[rev-vdW-DF2] monoclinic Au3FrSeS (Cm) (remark: doubtful: it includes the strain energy of another functional's geometry): formation energy referenced to the P-3m1 phases of FrAu3Se2 and FrAu3S2 = 2.644 meV/atom